DFT results

formula	space group	case	theory	net magnetic moment [μB per atom]
ErZrBi	P4/nmm	at 3 GPa	hybrid DFT (HSE06)	0.77
trigonal Ti4S5Se2Te	P3m1	on the lattice of Mo4S5Se2Te	rev-vdW-DF2	0.03